We ran DFT (PBEsol) on InAgLaMg(110) (#216) (7.7 Å film) and found that its density of states within about 0.2 eV of the Fermi level is 0.589 states/eV per atom.

When MoAgLiO<sub>4</sub> (#82) is calculated with TM (remark: doubtful: it includes the strain energy of another functional's geometry), the formation energy is -1.59 eV per atom.

When Mo<sub>2</sub>Ta<sub>3</sub> (#166) is calculated with DFT (PBEsol), the density of states within about 0.4 eV of the Fermi level is 0.748 states/eV per atom.

When HfTa2Rh3Zn6 (Cmm2) is calculated with r2SCAN+SOC, the volume is 15.0 Å³ per atom.

When Pt-site Au (Au<sub>Pt</sub>) in Ga<sub>2</sub>PdPtLa (#67) (1 in 6) is calculated with MACE-MPA-0 (machine-learned potential) (remark: doubtful), the substitution energy is 0.86 eV.

We ran HISS on Ga<sub>4</sub>YLaCa<sub>2</sub>Si<sub>4</sub> (#12) and found that its density of states within about 0.4 eV of the Fermi level is 0.283 states/eV per atom.

We ran DFT-LDA on neutral interstitial Ba (Ba<sub>i</sub>) in TiZr<sub>2</sub>Ba<sub>3</sub>O<sub>9</sub> (#164) (30-atom cell, from the pure elements) (remark: doubtful: it includes the strain energy of another functional's geometry) and found that its formation energy is 5.77 eV.

We ran r2SCAN+rVV10 on neutral antisite W on the Cr sublattice (W<sub>Cr</sub>) in CrWTa<sub>4</sub> (#123) (24-atom cell) and found that its density of states within about 0.4 eV of the Fermi level is 0.965 states/eV per atom.

We ran HSE06 hybrid DFT on AlGa<sub>2</sub>Fe<sub>6</sub> (#12) and found that its density of states within about 0.4 eV of the Fermi level is 0.251 states/eV per atom, its spin polarisation near the Fermi level is -22.60 % and its largest spin moment on one atom is 2.914 μB.

When CdBa(110) (#221) (8.8 Å film) is calculated with TASK, the calculated band gap is 0.00 eV.

When a 2D sheet of SnTeS<sub>4</sub> (#12) (2 layers) is calculated with rVV10, the cleavage energy is 0.37 J/m².

When the neutral Cd vacancy (V<sub>Cd</sub>) (site 2 of 4) in Cd<sub>2</sub>SSe (#8) (32-atom cell) is calculated with r2SCAN meta-GGA, the mean outward shift of the defect site's first shell of neighbours is -0.050 Å and the largest shift of a host atom is 0.201 Å.

When Y6Au4AlGa (I4/mmm) is calculated with mBEEF, the density of states within about 0.4 eV of the Fermi level is 0.515 states/eV per atom and the energy of mixing from Y3Au2Al and Y3Au2Ga in the P4/mmm structure is 4.399 meV/atom.

When AuCsC<sub>2</sub>(110) (#123) (16.7 Å film) is calculated with r2SCAN+rVV10+SOC, the ionization potential is 4.39 eV.

We ran WC on VOF(001) (#92) (6.1 Å film) and found that its net magnetic moment is 0.67 μB per atom.

When the neutral S vacancy (V<sub>S</sub>) in Nb<sub>2</sub>SSe<sub>3</sub> (#187) (36-atom cell) is calculated with HSE06+D3(BJ), the density of states within about 0.4 eV of the Fermi level is 0.531 states/eV per atom.

When InRbPo(001) (#63) (8.3 Å film) is calculated with HSEsol, the calculated band gap is 0.97 eV.

When HfSe<sub>4</sub> (#124) is calculated with HISS, the volume is 24.3 Å³ per atom.

We ran DFT (PBEsol) on Bi<sub>4</sub>PtNi<sub>3</sub>Ti<sub>3</sub> (#8) and found that its energy of mixing from Ti3Pt4Bi4 and Ti3Ni4Bi4 in the I-42m structure is 8.786 meV/atom.

We ran HSE06 hybrid DFT on CrSb<sub>3</sub>Se<sub>8</sub> (#166) and found that its calculated band gap is 0.00 eV.

When a 2D sheet of MoTe<sub>2</sub> (#186) (3 layers) is calculated with DFT-LDA (remark: doubtful), the ionization potential is 4.98 eV. When MoTe2 (P63/mmc) is measured, the ionisation energy is 4.9 eV ((0001) face, photoemission).

We ran HISS on a neutral As-on-In antisite (site 2 of 3) in In3Ga3AlAs7 (P1) (28-atom cell) and found that its calculated widest gap near the Fermi level is 0.543 eV and its calculated gap between filled and empty levels is 0.543 eV.

When Pt substituting for Ge in Hf3Ge2 (P4/mbm) (1 in 12) is calculated with r2SCAN meta-GGA, the lattice constant a is 7.127 Å, the lattice constant c is 3.709 Å, the mean distance from the doped site to its 9 nearest neighbours is 2.792 Å and the change in volume per atom is 0.485 %.

When NbTi<sub>3</sub>(010) (#38) (9.5 Å film) is calculated with r2SCAN meta-GGA, the density of states within about 0.2 eV of the Fermi level is 1.298 states/eV per atom.